{"formula": "an extra Ir atom in hydrogenated amorphous silicon carbonitride (SiCN:H) with 21% H", "case": "Fermi level at mid-gap", "xc": "HSE06 on r2SCAN geometries", "remark": "not checked against measurements; the glass is a bond-switching model; the guest binds to a flaw of the glass in some cells", "lowest-energy charge state [e]": 1}
{"formula": "Si", "sg": "Fd-3m", "case": "interstitial S at the 90° Shockley partial, Burgers vector 1/6⟨112⟩, line along ⟨110⟩, glide plane (111), core structure: glide set, with the single-period reconstruction, one defect per 15.4 Å of line", "xc": "HSE06 on r2SCAN geometries", "remark": "not checked against measurements", "stable q (core site, EF − EV = Eg/2) [e]": 0.00, "lowest-formation-energy charge state in the bulk crystal, EF at midgap [e]": 0.00}
{"formula": "silicon carbide", "sg": "F-43m", "case": "B_Si substitutional defect at a 90° Shockley partial with C core, Burgers vector 1/6⟨112⟩, line along ⟨110⟩, glide plane (111), core structure: glide set, with the double-period reconstruction, one defect per 12.3 Å of line", "xc": "HSE06 on r2SCAN geometries", "remark": "not checked against measurements", "stable q (core site, EF − EV = Eg/2) [e]": 0.00, "lowest-formation-energy charge state in the bulk crystal, EF at midgap [e]": -1, "+1/0 charge-state transition energy at the dislocation core, referenced to the bulk valence band edge [eV]": 0.97, "0/-1 charge-state transition energy at the dislocation core, referenced to the bulk valence band edge [eV]": 1.36, "Fermi level above the bulk VBM at which the defect in the bulk changes between charge states 0 and -1 [eV]": 0.39}
{"formula": "interstitial La solute atom in hydrogenated amorphous silicon carbonitride SiCN:H (21% H)", "case": "Fermi level at mid-gap", "xc": "PBEsol on r2SCAN geometries", "remark": "not checked against measurements; the glass is a bond-switching model; the guest binds to a flaw of the glass in some cells", "lowest-energy charge state [e]": 1}
{"formula": "germanium", "sg": "Fd-3m", "case": "Al replacing Ge at the 90° Lomer dislocation, Burgers vector 1/2⟨110⟩, line along ⟨110⟩, glide plane (001), core structure: 5/7 ring, one defect per 16.1 Å of line", "xc": "HSE06 on r2SCAN geometries", "remark": "not checked against measurements; an electronic state is unsure; the crystal between the cell's cores is strongly sheared", "most stable charge state at the dislocation core with the Fermi level 12% of the way up the gap [e]": -1, "lowest-formation-energy charge state in the bulk crystal, EF − EV = 12% of Eg [e]": -1}
{"formula": "boron arsenide", "sg": "F-43m", "case": "P_B substitutional defect at a 90° Shockley partial with As core, Burgers vector 1/6⟨112⟩, line along ⟨110⟩, glide plane (111), core structure: glide set, with the double-period reconstruction, one defect per 13.5 Å of line", "xc": "HSE06 on r2SCAN geometries", "remark": "not checked against measurements; an electronic state is unsure", "most stable charge state at the dislocation core with the Fermi level 46% of the way up the gap [e]": -2, "lowest-formation-energy charge state in the bulk crystal, EF − EV = 46% of Eg [e]": 2, "Fermi level above the bulk VBM at which the defect in the bulk changes between charge states +2 and +1 [eV]": 1.01, "Fermi level above the bulk VBM at which the defect in the bulk changes between charge states +1 and 0 [eV]": 1.43}